crystal, symmetry, case, functional, remark, result
CsF2, No. 139, under +3.6% shear between [110] and [001], PET-OMAD-S (machine-learned potential), -, energy relative to the unstrained cell 0.887 meV/atom; shear stress 0.371 GPa
ordered In0.5Ga0.5Se, No. 15, -, HSE06, -, lattice constant a 10.37 Å; lattice constant b 8.493 Å; lattice constant c 6.279 Å; density 5.107 g/cm³; mean distance to the nearest neighbour 2.593 Å; β of the conventional cell 126.3 °
ZrCoNiZn, F-43m, -, MS-B86bl, -, density of states within about 0.2 eV of the Fermi level 0.839 states/eV per atom; mean Fermi velocity 2.990 10⁵ m/s
CsBaSrO6I, R3, -, TASK, doubtful, hole mass (harmonic mean over directions) 3.722 m_e